Computed values

Within PBEsol, Cu₂FeCd₃O₆ (space group C2/m) is found to have a ⟨d⟩ from the Cd site to its 8 NNs of 2.471 Å.